Computed values

| formula | space group | case | functional | result |
|---|---|---|---|---|
| AlBN₂ | P3m1 | (112̄0) surface plane, 7.1 Å thick film | HSE06 | IP 5.75 eV |
| BiSb₃Te₆ | Cm | - | PBE+D3(BJ) | unit cell dimension a 7.458 Å; b 4.305 Å; unit-cell parameter c 20.00 Å; density ρ 6.983 g/cm^3; average nearest-neighbor distance ⟨dNN⟩ 3.045 Å; mean interatomic distance between bismuth and its 6 nearest neighbouring atoms 3.144 Å |